DFT results

formula; symmetry; functional; electron effective mass m* [m₀]
HfZr2S5Se; P3m1, #156; PBE; 0.57